Simulation summary

DFT (PBEsol) predicts that Al2LuO6Y (P-3m1) has a ΔHf of -3.41 eV per atom.
DFT (PBE) predicts that Co2Ni2Cu4Al7 (P3m1) (-1.2% biaxial strain in the (0001) plane) has a mean density of states in a window of roughly ±0.4 eV centred on EF of 0.688 states/eV per atom, a near-EF spin polarization of -49.43 %, a max. atomic spin moment ms of 1.449 μ_B, a strain energy Es of 3.812 meV per atom and a mean in-plane stress σ∥ (positive = tensile) of -3.371 GPa.
DFT (PBE) gives KLaO6Zr2 (P4/mmm) an electron effective mass m* of 0.58 mₑ.
PBE0 predicts that In4AsP3 (P1) (Cm order with 42% unlike pairs) has a computed VBM–CBM gap of 1.66 eV.
GFN1-xTB (tight binding) predicts that Ga5InP6 (Cm) has an incompressibility of 71 GPa.
DFT (PBEsol) predicts that CrN2Nb (P4/mmm) (-0.8% uniaxial strain parallel to [001]) has a magnetic moment per atom of 0.57 Bohr magnetons per atom.
SevenNet-l3i5 (machine-learned potential) predicts that KLaRu2Se6 (P4/mmm) has a cell volume per atom of 24.2 Å3/atom.
rev-vdW-DF2 predicts that A15-type GeV3 has a mean density of states in a window of roughly ±0.2 eV centred on EF of 1.571 states/eV per atom.